Calculated properties

BaSr2CdBr8 [P2/m] was studied in r2SCAN+rVV10, where its me* along b equals 0.49 m0, its effective mass of electrons at an angle of 19° to the crystallographic a axis equals 0.55 m0 and its electron effective mass at 19° from the normal to the ab plane equals 0.69 m0. Within r2SCAN meta-GGA, Y2Au6Al [P-3m1] is found to have an average net Bader charge per Y atom of 1.88 e, an average net Bader charge per Au atom of -0.95 e and an average net Bader charge per Al atom of 1.95 e. In5MgTe8 [C2] was studied in r2SCAN+rVV10, where its mean Bader atomic volume of magnesium equals 7.8 Å³, its mean Bader atomic volume of indium equals 25.7 Å³ and its mean Bader atomic volume of tellurium equals 46.0 Å³. InRhSr2N [P4/mmm] was studied in r2SCAN meta-GGA, where its wavelength at the reflectance minimum equals 740 nm and its reflectance at the dip equals 61 %. Within r2SCAN meta-GGA, AlLaSi [P-6m2] is found to have a La 5d orbital occupancy per atom of 2.3, a band center ε_5d − EF of occupied La states of -2.22 eV, a La 4f orbital occupancy per atom of 0.1, a band center ε_4f − EF of occupied La states of -2.09 eV, an Al 3p orbital occupancy per atom of 2.0 and a band center ε_3p − EF of occupied Al states of -3.47 eV. BiCr2TaO8 [Cmmm] was studied in r2SCAN+U, where its enthalpy of formation equals -2.19 eV atom⁻¹. PtFe8Ti3 [P3m1] was studied in r2SCAN meta-GGA, where its mean Bader atomic volume of titanium equals 10.5 Å³, its mean Bader atomic volume of iron equals 13.2 Å³ and its mean Bader atomic volume of platinum equals 20.7 Å³. Co6DyGe6 [P6/mmm] was studied in r2SCAN meta-GGA, where its spectral reflectance R(λ) at 450 nm equals 47 %, its spectral reflectance R(λ) at 550 nm equals 47 %, its spectral reflectance R(λ) at 633 nm equals 46 % and its spectral reflectance R(λ) at 650 nm equals 46 %. Within r2SCAN meta-GGA, TmNiC2 [Amm2] is found to have a thulium 5d density of states at the Fermi energy per eV per thulium atom of 0.34, a nickel 3d density of states at the Fermi energy per eV per nickel atom of 0.27 and a carbon 2p density of states at the Fermi energy per eV per carbon atom of 0.13. Ga9Mn2Ca [P6/mmm] was studied in r2SCAN meta-GGA, where its C_abs/V of a small sphere in water (400–700 nm) equals 9.2 μm²/μm³ and its C_abs/V of a small sphere in water (700–1350 nm) equals 3.7 μm²/μm³. Within r2SCAN meta-GGA, AuRh2Mg8 [C2/m] is found to have a bulk modulus K of 66 GPa. Within r2SCAN+U+rVV10, CoCs2Br4 [P2_1/m] is found to have an electron effective mass in a direction tilted 13 degrees from the c axis of 36 m0. Ag5MgBa6 [Cmmm] was studied in r2SCAN meta-GGA, where its density of states at the Fermi level equals 1.03 per eV per atom. SnCdCu2Se2S2 [Fmm2] was studied in r2SCAN meta-GGA, where its EFG Vzz (Cu) equals 1.73 ×10²¹ V/m², its EFG asymmetry parameter η at the Cu site equals 0.40, its absolute value of eQV_zz/h at the copper nucleus equals 9.22 MHz, its highest Cu NQR frequency equals 4.73 MHz, its EFG Vzz (Cd) equals -1.49 ×10²¹ V/m² and its EFG asymmetry parameter η at the Cd site equals 0.40. PbMnSe2O8 [R32] was studied in r2SCAN+U, where its magnetic moment at the Mn site equals 4.31 μB. GaMnZr [Amm2] was studied in r2SCAN meta-GGA, where its net magnetization equals 0.00 μ_B/atom. Within r2SCAN+rVV10, InY3Te [P2_1/m] is found to have a ρλ along the worst axis of 68.3 ×10⁻¹⁶ Ω m². Within r2SCAN+U, Co(SO4)F [P-1] is found to have a highest spin moment in any atom-centred sphere of 3.07 μB and an energy difference E_non-AM − EAM between the most stable non-altermagnetic and altermagnetic orders of -9.2 meV per magnetic atom. RhBa2O4 [I4/mmm] was studied in HSE06 hybrid DFT, where its max abs(m) in Rh atomic spheres equals 0.49 μB and its max abs(m) in O atomic spheres equals 0.15 μB. Within r2SCAN meta-GGA, VFe2S4 [P-1] is found to have a shortest Fe–S bond length of 2.32 Å and a shortest V–S bond length of 2.40 Å. Within r2SCAN meta-GGA, Zr4O [R-3] is found to have a mean Bader atomic volume of zirconium of 21.3 Å³ and a mean Bader atomic volume of oxygen of 10.3 Å³. Within r2SCAN meta-GGA, CuCoZr [Cmcm] is found to have a mean Bader atomic volume of zirconium of 14.0 Å³, a mean Bader atomic volume of cobalt of 15.7 Å³ and a mean Bader atomic volume of copper of 13.8 Å³. Within HSE06 hybrid DFT, Cr3AlLi4O8 [P-1] is found to have a max abs(m) in Cr atomic spheres of 2.44 μB. Within r2SCAN+U, Sr2LuWO6 [C2/m] is found to have an average spin moment per W atom including induced moments of 1 μB.